- V3Al3C4O4 in No. 6: PBE density of states within about 0.4 eV of the Fermi energy 0.307 states/eV per atom, spin polarisation of the electronic states near the Fermi level 58.67 %, largest local magnetic moment (spin contribution) 0.926 Bohr magnetons
- P2TaNbO8 in No. 71: r2SCAN heat of formation -2.14 eV/atom